HSE06 gives tetragonal Rb2ZnGeTe4 (I-42m, #121) a density of 4.834 g/cm³, a mean distance to the nearest neighbour of 2.856 Å, a lattice constant a of 8.899 Å, a lattice constant c of 7.108 Å and a mean distance from the Te site to its 2 nearest neighbours of 2.660 Å.
r²SCAN+D3(BJ) gives triclinic AgGaP2Se5S (P1, #1) a density of 4.788 g/cm³, a mean distance to the nearest neighbour of 2.256 Å, a lattice constant a of 6.284 Å, a lattice constant b of 6.302 Å, a lattice constant c of 7.011 Å and a mean distance from S to its nearest neighbour of 2.031 Å.
r²SCAN predicts that tetragonal BeIn2SiN4 (I-42m, #121) has a density of 5.732 g/cm³, a mean distance to the nearest neighbour of 1.878 Å, a lattice constant a of 4.493 Å, a lattice constant c of 9.263 Å and a mean distance from the In site to its 4 nearest neighbours of 2.128 Å.
r²SCAN predicts that orthorhombic ordered ZnS0.25Te0.75 (Amm2, #38) has a density of 5.358 g/cm³, a mean distance to the nearest neighbour of 2.497 Å, a lattice constant a of 4.206 Å, a lattice constant b of 8.408 Å, a lattice constant c of 11.86 Å and a mean distance from the Zn site to its 4 nearest neighbours of 2.576 Å.
r²SCAN gives cubic AgSn2 (Fm-3m, #225) a density of 7.503 g/cm³, a mean distance to the nearest neighbour of 2.917 Å, a lattice constant a of 6.736 Å and a mean distance from the Ag site to its 8 nearest neighbours of 2.917 Å.
r²SCAN+rVV10 gives Sn2In2Te5 (P-3m1) a density of 6.451 g/cm³, a mean distance to the nearest neighbour of 3.010 Å, a lattice constant a of 4.344 Å, a lattice constant c of 17.40 Å and a mean distance from the In site to its 6 nearest neighbours of 3.041 Å.
r²SCAN gives orthorhombic Ti2Zn3Ga (Pmm2, #25) a density of 6.685 g/cm³, a mean distance to the nearest neighbour of 2.553 Å, a lattice constant a of 2.923 Å, a lattice constant b of 4.216 Å, a lattice constant c of 7.287 Å and a mean distance from the Ti site to its 14 nearest neighbours of 2.850 Å.
r²SCAN gives orthorhombic ordered Mg0.5Cd0.25Zn0.25O (Amm2, #38) a density of 4.685 g/cm³, a mean distance to the nearest neighbour of 1.990 Å, a lattice constant a of 3.302 Å, a lattice constant b of 6.666 Å, a lattice constant c of 9.353 Å and a mean distance from the O site to its 4 nearest neighbours of 2.032 Å.
r²SCAN predicts that orthorhombic MoTi3CN (Amm2, #38) has a density of 5.866 g/cm³, a mean distance to the nearest neighbour of 2.046 Å, a lattice constant a of 3.082 Å, a lattice constant b of 7.010 Å, a lattice constant c of 6.959 Å and a mean distance from the Mo site to its 3 nearest neighbours of 2.117 Å.
r²SCAN predicts that tetragonal CdPbP2 (I-42d, #122) has a density of 5.852 g/cm³, a mean distance to the nearest neighbour of 2.589 Å, a lattice constant a of 6.015 Å, a lattice constant c of 11.97 Å and a mean distance from the Pb site to its 4 nearest neighbours of 2.624 Å.
r²SCAN+rVV10 gives monoclinic ZrPtS3Se (Cm, #8) a density of 5.825 g/cm³, a mean distance to the nearest neighbour of 2.455 Å, a lattice constant a of 13.41 Å, a lattice constant b of 3.621 Å, a lattice constant c of 6.000 Å and a β of the conventional cell of 115.4 °.
r²SCAN predicts that bcc aluminium has a density of 2.769 g/cm³, a mean distance to the nearest neighbour of 2.760 Å, a lattice constant a of 3.187 Å and a shortest distance from Al to another atom of 2.760 Å. Measurements on Al (Fm-3m) find a density of 2.7 g/cm³ (cast).
PBEsol gives tetragonal Hf2TaC2N (I4mm, #107) a density of 13.85 g/cm³, a mean distance to the nearest neighbour of 2.237 Å, a lattice constant a of 3.185 Å, a lattice constant c of 13.62 Å and a mean distance from the Ta site to its 6 nearest neighbours of 2.251 Å.
PBEsol gives orthorhombic ordered Fe2Sb0.25As0.5P0.25 (Imm2, #44) a density of 8.214 g/cm³, a mean distance to the nearest neighbour of 2.332 Å, a lattice constant a of 5.109 Å, a lattice constant b of 5.137 Å, a lattice constant c of 11.54 Å and a mean distance from Sb to its 9 nearest neighbours of 2.531 Å.
PBEsol gives HgAs2 (Fmmm) a density of 8.790 g/cm³, a mean distance to the nearest neighbour of 2.704 Å, a lattice constant a of 3.387 Å, a lattice constant b of 5.155 Å, a lattice constant c of 15.17 Å and a mean distance from the As site to its first shell of neighbours of 2.514 Å.
r²SCAN predicts that monoclinic Ta3Mo2WB6 (C2, #5) has a density of 12.65 g/cm³, a mean distance to the nearest neighbour of 2.111 Å, a lattice constant a of 7.022 Å, a lattice constant b of 8.552 Å, a lattice constant c of 4.486 Å and a β of the conventional cell of 106.6 °.
r²SCAN gives tetragonal BaMgO2 (P4/mmm, #123) a density of 4.821 g/cm³, a mean distance to the nearest neighbour of 2.535 Å, a mean distance from Mg to its 6 nearest neighbours of 2.555 Å and a mean distance from Ba to its 6 nearest neighbours of 2.555 Å.
r²SCAN gives BAl6Sb6As (R3m) a density of 4.306 g/cm³, a mean distance to the nearest neighbour of 2.544 Å, a lattice constant a of 4.231 Å, a lattice constant c of 73.00 Å and a mean distance from the Sb site to its first shell of neighbours of 2.607 Å.
r²SCAN gives Zr3Pt3Ge2C (I-4m2) a density of 10.09 g/cm³, a mean distance to the nearest neighbour of 2.596 Å, a lattice constant a of 4.343 Å, a lattice constant c of 17.74 Å and a mean distance from the Zr site to its first shell of neighbours of 2.830 Å.
r²SCAN predicts that trigonal ordered Ga1.5Al0.5AsBi (P3m1, #156) has a density of 6.137 g/cm³, a mean distance to the nearest neighbour of 2.555 Å, a lattice constant a of 4.234 Å, a lattice constant c of 14.01 Å and a mean distance from the Bi site to its 4 nearest neighbours of 2.681 Å.
HSE06 predicts that orthorhombic BeHg2Cd2S5 (Imm2, #44) has a density of 5.728 g/cm³, a mean distance to the nearest neighbour of 2.440 Å, a lattice constant a of 3.959 Å, a lattice constant b of 3.963 Å, a lattice constant c of 29.39 Å and a mean distance from the Be site to its 4 nearest neighbours of 2.226 Å.
PBEsol predicts that monoclinic Al2BNP2 (Cm, #8) has a density of 2.815 g/cm³, a mean distance to the nearest neighbour of 1.843 Å, a lattice constant a of 11.19 Å, a lattice constant b of 3.356 Å, a lattice constant c of 4.861 Å and a β of the conventional cell of 114.6 °.
r²SCAN gives monoclinic ordered Ta0.25Nb0.75 (P2/m, #10) a density of 10.57 g/cm³, a mean distance to the nearest neighbour of 2.848 Å, a lattice constant a of 2.864 Å, a lattice constant b of 4.657 Å, a lattice constant c of 5.493 Å and a β of the conventional cell of 99.87 °.
r²SCAN gives rhombohedral LaSc2AlN4 (R3m, #160) a density of 5.334 g/cm³, a mean distance to the nearest neighbour of 2.257 Å, a lattice constant a of 3.239 Å, a lattice constant c of 32.06 Å and a mean distance from the La site to its 6 nearest neighbours of 2.507 Å.